Simulation summary

PbFCl-type LaSeF [P4/nmm, #129]; SevenNet-l3i5 (machine-learned potential); elastic stiffness coefficient c44: 32.02 GPa; frequency of the highest optical mode at Γ in the computed cell: 271.8 cm^-1; polycrystalline Poisson's ratio ν (Hill average): 0.328; longitudinal wave velocity of the polycrystalline aggregate: 4.561 km/s; aggregate shear-wave velocity V_S: 2.308 km/s; θ_D from elastic constants: 279.9 K